Compound & Symmetry & System & Method & Remark & Result \\
\hline
zinc-blende CuCl & F-43m & Te substituting for Cl, 1 in 16 & PET-MAD-S 1.6 (machine-learned potential) & - & substitution energy 1.27 eV \\
ordered SiAs0.5P0.5 & - & neutral As-on-P antisite (site 1 of 3) in a sheet, periodic cell with 36 atoms & HSE03 & doubtful & calculated widest gap near the Fermi level 2.304 eV; calculated gap between filled and empty levels 2.304 eV \\